Al(NMe2)3 adsorbed on Si(100)-(2×1), with one OH and one H on each dimer, and every OH on the same side of the row, adsorbed without dissociation, 0.85/nm²; ωB97M-V//r2SCAN+rVV10 (remark: not checked against measurements; counts from the monomer, though the vapour can be largely dimers; at best metastable, as a reacted form is lower in r2SCAN+rVV10); adsorption energy (negative if bound): -1.52 eV
antipolar o-ZrO2 (100) film (Pbca, freestanding, 4 cation layers thick), indices defined for lattice constants 10.1, 5.3, 5.1 Å, nothing adsorbed; r2SCAN+rVV10 (remark: not checked against measurements); mean bond length in cation layer 1 (counted from the surface, mean of both faces): 2.087 Å; mean bond length in cation layer 2 (counted from the surface, mean of both faces): 2.149 Å
amorphous InGaZnO4 with a surface OH density of 6.9 nm⁻², B atom (bonded to 3 Cl, and to O of the surface) of intact adsorbed BCl3, adsorbate coverage of 0.86 per nm²; PBEsol ΔSCF on r2SCAN+rVV10 geometries (remark: not checked against measurements; one small patch, and a learned potential made the glass; the surface is metastable, as it has a lower form; a bond of the surface opens); core-level B 1s binding-energy shift (relative to B bonded to 3 Cl in gaseous BCl3): -2.53 eV
a-In–Ga–Zn–O with cation ratio In:Ga:Zn = 4:1:1, O atom (bonded to 3 In; to 3 In and 1 Ga without the defect; 2.91 Å from the defect) at an O vacancy (charge +2; the missing O was bonded to 3 In and 1 Zn; nearest metals In at 2.3 Å, In at 2.4 Å, In at 2.4 Å, Zn at 2.7 Å and Ga at 3.6 Å); LAK on r2SCAN geometries (remark: such values missed their lab check; a learned potential made the glass; includes a lasting rearrangement of the glass); quadrupole coupling C_Q of ¹⁷O: 4.46 MHz
bulk crystalline LaF3 [P-3c1], etch reaction LaF3(s) + 3 HBr(g) → LaBr3(g) + 3 HF(g); HSE06-D3(BJ)//r2SCAN+rVV10 (remark: only r2SCAN+rVV10 has a lab check's verdict); overall reaction energy per atom removed: 4.13 eV
Si-Si oxidation step for Si in NH3/H2O2/H2O solution (cluster model: Si(SiH3)2(OH)-SiH3), extra explicit H2O: 3, etchant: 1 M and preassociated, oxidation: multistep; PBE0-D3(BJ)/SMD//B3LYP-D4 (remark: this method missed its lab check); Gibbs energy barrier at 25 °C (largest rise from the reactants or any minimum reached first): 56.9 kJ/mol; log10 of the Eyring rate per bond in s⁻¹ (25 °C, 1 mol/L of preassociated etchant): 2.8
Ni [Fm-3m], foreign Ag atom on the (111) crystal face, (557) vicinal, no reconstruction, ⟨110⟩/{100} steps, terrace width 12.0 Å, Ag terrace adatom (hcp hollow), Ag–Ag separation 7.3 Å along the step direction; GGA-PBEsol; height above the unrelaxed terrace: 2.05 Å; shortest Ag-Ni distance: 2.53 Å
bare Mo(110) surface, Si atom (in SiH2; bonded to 2 H, and to 4 Mo of the surface) of the adsorbed product of the step SiH3* → SiH2* + H* (earlier: SiH4 dissociates at its bond to H), adsorbate coverage of 0.89 per nm²; r2SCAN ΔSCF on r2SCAN+rVV10 geometries (remark: not checked against measurements; the product may have lower forms); core-level Si 2p3/2 binding-energy shift (relative to Si bonded to 4 H in gaseous SiH4, after adding the adsorbate-free surface's work function): -3.35 eV; initial-state part of the Si 2p3/2 shift (relative to Si bonded to 4 H in gaseous SiH4, after adding the adsorbate-free surface's work function): 0.62 eV; final-state (screening) part of the Si 2p3/2 shift (relative to Si bonded to 4 H in gaseous SiH4, after adding the adsorbate-free surface's work function): -3.97 eV
hydroxylated bixbyite Y2O3(111), with 3.1 bridging OH per nm², after adsorbing 2.1 HF per nm², 1.94 nm² cell; r2SCAN+rVV10; mean Bader charge before the modification (surface Y bonded to 1 F of the added atoms): 2.21 e; mean Bader charge after the modification (surface Y bonded to 1 F of the added atoms): 2.24 e; mean length of the intact back bonds to O before the modification (surface Y bonded to 1 F of the added atoms): 2.303 Å; mean length of the intact back bonds to O after the modification (surface Y bonded to 1 F of the added atoms): 2.341 Å
amorphous form of Ga2O3, Ga atom (bonded to 5 O at 1.85 to 2.02 Å) (the highest in coupling of 3 such), defect-free quenched configuration #2; HSE06 on r2SCAN geometries (remark: such values missed their lab check; a learned potential made the glass); quadrupole coupling C_Q of ⁷¹Ga: -10.4 MHz
reaction Ru(acac)2* + H* → Ru(acac)* + Hacac* on Al-terminated RuAl(100), Hacac: acetylacetone (enol), acac: acetylacetonate; RPBE//rev-vdW-DF2 (remark: this method puts whole depositions too far uphill); reaction energy (each species adsorbed separately): 0.25 eV
TiSi [Pnma], exchange of a host Ti atom with a neighboring Ti vacancy, jump distance 3.23 Å, fractional displacement (0.15, 0.5, 0.5); GGA-PBEsol (remark: not checked against measurements); energy barrier: 3.54 eV